Computed values

Q: What does r2SCAN+rVV10 give for the etch step (*O)3SiF + HF(g) + HF(g) → (*O)2SiF2 + *OH + HF(g) (HF breaking the Si-O back bond, with a second HF as the proton's relay) on α-quartz SiO$_2$(10$\bar{1}$0) with a vicinal silanol density of 7.6 nm⁻² (periodic slab with a lateral area of 1.31 nm²) (remark: not checked against measurements; the reference surface relaxed to a lower form)?
A: The energy change on co-adsorbing the two unreacted molecules (negative means bound) is -1.36 eV, the energy of reaction for infinitely separated reactants and products is 0.00 eV, the E(separated products) − E(separated reactants) at the best site found is -0.42 eV and the reaction energy before product desorption (relative to isolated reactants) is -0.35 eV.